At the r²SCAN on HSE06 geometries level, N_{O}–La_{Zr} in baddeleyite (ZrO2) (charge +1, spin 1/2, on the O site with 3 Zr at a mean 2.09 Å, about C1 symmetry, nucleus: Zr with 6 O at 2.06 to 2.29 Å and 1 N at 2.31 Å, 2.31 Å from the atom with the most spin) (remark: the isotropic part lacks core polarization; in a test radical the isotropic part was over 25% off the all-electron value) shows a ⁹¹Zr anisotropic hyperfine coupling constant b (A∥ = a + 2b) of 0.71 MHz.

At the ωB97M-V//PBE0-D3(BJ) level, the gas-phase reaction ReMe(CO)5 → ReMe(CO)4 + CO (remark: not checked against measurements) shows a reaction Gibbs energy, Δ_rG, at T = 700 K and p = 1 bar of 38 kJ mol⁻¹.

According to rev-vdW-DF2//r²SCAN+rVV10, the etch step (*GeCl)(*Si)2SiCl + H(g) → Si-H-Si, with the radical bridging the two atoms whose bond has parted (H• breaking the Si-Si back bond) on 2×1-reconstructed Si0.5Ge0.5(100) surface, one Cl per dimer atom (site Si initially bonded to Cl (2.05 Å), Si (2.35 Å), Si (2.36 Å) and Ge (2.47 Å), 1.22 nm² cell) (remark: not checked against measurements; one random arrangement of the alloy; the product isn't quite the equation's) has a lowest reaction energy found among the sites, separated reactants to product of -1.07 eV.

At the HSE06 hybrid DFT level, Ca on Al's site next to La on Al's site in α-Al2O3 in R-3c (in its lowest form at each charge) (remark: not checked against measurements) shows a lowest diagonal component of the elastic dipole tensor in its principal axes, for charge state -1 and a Fermi level at the valence band edge (positive if it swells the crystal) of 24.9 eV, a second-largest principal value of the elastic dipole tensor P_ij at q = -1 with the Fermi level at the valence band edge (positive sign for expansion) of 58.0 eV and a maximum eigenvalue of the elastic dipole tensor P_ij for q = -1 and E_F = E_VBM (positive = expansive) of 61.3 eV.

According to HSE06-D3(BJ) on r²SCAN+rVV10 geometries, a bilayer of MoSSe (S-Mo-Se from the bottom) on MoSSe (Se-Mo-S from the bottom) midway between AbA BcB and AbA CaC stacking (out-of-plane pressure of 2 GPa, stacking labeled bottom to top, anions in uppercase) (remark: not checked against measurements; sensitive to the layer spacing, which this method didn't relax) has an enthalpy relative to AbA BcB stacking of 39.68 meV per unit cell.

At the r²SCAN + harmonic transition-state theory level, a near-interface V_N in a pseudomorphic Al0.25Ga0.75N/GaN(0001) heterostructure (1.6 Å into the GaN from interface 1, the Ga face, (0001), of GaN against Al0.25Ga0.75N, total charge +1, reaction: the N vacancy + H2 → 2 H on its cations) (remark: one path at one site in one model; only H's modes are counted; no tunnelling; not checked against measurements) shows a deuterium kinetic isotope effect (k_H/k_D) for the backward reaction at 125 °C of 1.4 and a deuterium kinetic isotope effect (k_H/k_D) for the backward reaction at 400 °C of 1.4.

At the detailed balance with unit sticking on rev-vdW-DF2 level, Ru(acac)2(CO)2 adsorbed on Ru(10-11) (acac: acetylacetonate) (remark: this method missed its lab check on binding energies) shows a log10 of the desorption rate constant in s⁻¹ at 200 °C of -27.9, a log10 of the desorption rate constant in s⁻¹ at 300 °C of -19.1 and a log10 of the desorption rate constant in s⁻¹ at 400 °C of -13.0.

At the r²SCAN+rVV10//rev-vdW-DF2 level, Al(C2H5)(acac) adsorbed on Al/Cu-terminated η2-CuAl(001) (axes b < c < a) (acac: acetylacetonate) (remark: the same calculation in rev-vdW-DF2 missed its lab check) shows a ΔE_f [Al(s), CH4(g), H2O(g), H2(g) reference] of 3.36 eV.

At the r2SCAN meta-GGA level, an In atom (bonded to 6 O; 3.97 Å from the defect) at an O vacancy (charge 0; the missing O was bonded to 4 In; nearest metals In at 1.9 Å, In at 2.3 Å, In at 2.6 Å, In at 2.6 Å and In at 2.8 Å) in amorphous multicomponent oxide with In, Ga and Zn cations in a mole ratio of 3:1:1 (remark: such values missed their lab check, which had only other elements; a learned potential made the glass; it may ionize in a larger cell) shows a ¹¹⁵In NQCC (C_Q) of -178 MHz and a η (EFG) of 0.64.

At the r²SCAN+rVV10 level, one O2 molecule on free-standing graphene with an O_4V_2 defect (a divacancy whose 4 rim atoms are O) (chemisorbed) (remark: one such state, which may not be the lowest) shows a displacement of the most displaced sheet atom of 0.50 Å and a total spin magnetic moment of 0.00 μB.

At the r²SCAN+rVV10 level, a shorted FeCAP made of (001)-oriented Pca21 Hf0.5Zr0.5O2 and Cr(110) electrodes (8 cation planes thick, ordered alloy, bcc Cr strained to fit the film, abrupt single-domain model, polarization counted from cubic fluorite, planes counted from the interface that the polarization points away from) (remark: not checked against measurements; the electrode is strained by up to 5.4%) shows a Fermi-level density of states of cation layer 1 of 0.10 per eV per cation, a Fermi-level density of states of cation layer 2 of 0.0066 per eV per cation, a Fermi-level density of states of cation layer 3 of 0.00029 per eV per cation, a Fermi-level density of states of cation layer 4 of 2.6e-05 per eV per cation, a Fermi-level density of states of cation layer 5 of 4.8e-05 per eV per cation and a Fermi-level density of states of cation layer 6 of 0.00065 per eV per cation.

At the r2SCAN meta-GGA level, a Zn atom (bonded to 4 O; 3.32 Å from the defect) at an O vacancy holding one H (charge -1; as H on metal; the missing O was bonded to 1 Ga and 2 Zn; nearest metals Ga at 1.6 Å, Zn at 1.7 Å, Zn at 2.3 Å, Zn at 3.1 Å and Zn at 3.2 Å) in amorphous multicomponent oxide with In, Ga and Zn cations in a mole ratio of 1:1:4 (remark: such values missed their lab check; a learned potential made the glass; metals trap two of the electrons, and in HSE06 such forms are almost never as stable as charge +1; the sign means little, as η is near 1) shows a zinc-67 quadrupolar coupling C_Q of 11.4 MHz and a η (EFG) of 0.90.